Simulation summary

[r²SCAN] β-phase Ga2O3 (C2/m) at a doping level of 1.6×10²¹ cm⁻³ (Pb substituting for 4.17% of the Ga atoms), charge-neutral periodic doping, site bonded to 6 oxygen atoms, cell fixed to the undoped r2SCAN lattice, dopant site symmetry m, no spin-orbit interaction (remark: not checked against measurements; another form is close in energy, and other methods may prefer it; its carriers are neither clearly free nor bound): calculated average energy of the spin-majority Pb s gap state, referenced to the valence-band maximum = 2.31 eV, calculated bottom of the majority-spin lead s level in the gap above the valence band edge = 2.04 eV, calculated upper band edge of the in-gap Pb s level (majority spin) above the VB edge = 2.41 eV, fractional occupation of the majority-spin Pb s level within the gap = 98 %, Pb projection of the majority-spin Pb s-like in-gap band = 37 %